Formula & Space group & Theory & Volume [Å³ per atom] \\
\hline
V$_{2}$GaN & R$\bar{3}$m & r²SCAN & 11.9 \\
K$_{2}$CeUS$_{4}$ & P2/m & r²SCAN+rVV10 & 27.5 \\
MoMnCo$_{6}$ & Pmm2 & r²SCAN & 11.6 \\
Na$_{5}$P$_{3}$O$_{10}$·6H$_{2}$O & P$\bar{1}$ & r²SCAN+rVV10 & 10.2 \\
Fr2AsCl5 & I4mm & r²SCAN+rVV10 & 34.9 \\
Cs3NaNp2S6 & C2/m & r²SCAN+rVV10 & 29.4 \\
Cu2CrF6 & Pnnm & r²SCAN+U & 12.7 \\
CdZnMnTe3 & Imm2 & r²SCAN+rVV10 & 31.1 \\
La5AgPb3 & P63/mcm & r²SCAN & 32.6 \\
La$_{2}$Rh$_{2}$Zn & Immm & r²SCAN & 21.9 \\
Ti$_{4}$Ta$_{2}$C$_{3}$S$_{3}$ & C2/c & r²SCAN & 12.8 \\
Cs$_{3}$Tb$_{3}$PuS$_{8}$ & R$\bar{3}$m & r²SCAN+rVV10 & 30.6 \\